Calculated properties

Within HISS, Cl on O's site in amorphous In-Ga-Zn oxide (In:Ga:Zn = 1:3:6) (at an O site originally bonded to Ga at 1.83 Å, Zn at 2.04 Å, In at 2.13 Å) (remark: a learned potential made the glass; not checked against measurements; one site in one model) is found to have a charge-state transition level (−/+) under the CBM of -0.37 eV.

N on O's site in amorphous InGaZnO4 of low density (4.75 g/cm³) (at an O site originally bonded to Ga at 1.83 Å, Ga at 1.85 Å, Zn at 1.90 Å) was studied in DD-PBE0 (remark: a learned potential made the glass; not checked against measurements, and a related check on crystals missed; one site in one model; includes a lasting rearrangement of the glass), where its charge-state transition level (−/+) under the CBM equals 1.50 eV and its charge-state transition level (−/+) referenced to the VBM equals 2.64 eV.

an interstitial O₂ in amorphous InGaZnO_x (In:Ga:Zn = 3:1:1) (at a site beside a void where it rests at charge 0 as a triplet O2 molecule, with O bonded to no metal, and O bonded to In at 2.61 Å) was studied in HISS (remark: a learned potential made the glass; not checked against measurements, and a related check on crystals missed; one site in one model), where its charge-state transition level (2−/0) under the CBM equals 0.55 eV, its charge-state transition level (−/0) under the CBM equals 0.86 eV and its charge-state transition level (2−/−) under the CBM equals 0.24 eV.

substitutional F on the O site in amorphous In-Ga-O (In:Ga = 3:1) (at an O site originally bonded to In at 2.14 Å, In at 2.19 Å, In at 2.28 Å) was studied in HISS (remark: a learned potential made the glass; not checked against measurements; one site in one model), where its charge-state transition level (−/+) under the CBM equals -1.54 eV.